Calculated properties

Task: estimate the HSE06 on r2SCAN+rVV10 geometries result for a 5-layer stack of MoS2 in AbA BaB CbC BcB CbC stacking (sites lettered from the bottom, anions in capitals) (remark: not checked against measurements).
Answer: average electrostatic potential at the atoms of layer 2 relative to those of layer 1 (layers numbered from the bottom) 7.6 mV, average electrostatic potential at the atoms of layer 3 relative to those of layer 2 (layers numbered from the bottom) 51.5 mV, average electrostatic potential at the atoms of layer 4 relative to those of layer 3 (layers numbered from the bottom) -0.5 mV and average electrostatic potential at the atoms of layer 5 relative to those of layer 4 (layers numbered from the bottom) -6.5 mV

Q: What does optB86b-vdW give for 4L-WS$_2$ (AbA CaC AcA CbC) (registry given bottom first, anions in caps) (remark: not checked against measurements)?
A: The average electrostatic potential at the atoms of layer 2 relative to those of layer 1 (layers numbered from the bottom) is 63.8 mV, the average electrostatic potential at the atoms of layer 3 relative to those of layer 2 (layers numbered from the bottom) is 0.0 mV and the average electrostatic potential at the atoms of layer 4 relative to those of layer 3 (layers numbered from the bottom) is -63.8 mV.

Q: What does rev-vdW-DF2 give for a 5-layer stack of WSe2 in AbA BcB CbC BaB AbA stacking (registry given bottom first, anions in caps) (remark: not checked against measurements)?
A: The average electrostatic potential at the atoms of layer 2 relative to those of layer 1 (layers numbered from the bottom) is -41.9 mV, the average electrostatic potential at the atoms of layer 3 relative to those of layer 2 (layers numbered from the bottom) is -1.5 mV, the average electrostatic potential at the atoms of layer 4 relative to those of layer 3 (layers numbered from the bottom) is -51.8 mV and the average electrostatic potential at the atoms of layer 5 relative to those of layer 4 (layers numbered from the bottom) is -10.8 mV.

Task: estimate the rev-vdW-DF2 result for a 5-layer stack of BN in Ab Bc Ab Bc Ca stacking (registry given bottom first, anions in caps) (remark: not checked against measurements).
Answer: average electrostatic potential at the atoms of layer 2 relative to those of layer 1 (layers numbered from the bottom) 157.0 mV, average electrostatic potential at the atoms of layer 3 relative to those of layer 2 (layers numbered from the bottom) -128.9 mV, average electrostatic potential at the atoms of layer 4 relative to those of layer 3 (layers numbered from the bottom) 134.9 mV and average electrostatic potential at the atoms of layer 5 relative to those of layer 4 (layers numbered from the bottom) 108.1 mV